When AlV₃O₉ (space group C2/c, no. 15) is calculated with r²SCAN, the net spin moment is 0.00 Bohr magnetons per atom.

We ran r²SCAN on Al4TiO8 (space group C2/m) and found that its net spin moment is 0.00 Bohr magnetons per atom.

When Hf₁₅RuSi₁₆ (space group Cm, no. 8) is calculated with r²SCAN, the net spin moment is 0.00 Bohr magnetons per atom.

When PbPt2Te3 (space group P-3m1) is calculated with r²SCAN+rVV10, the net spin moment is 0.00 Bohr magnetons per atom.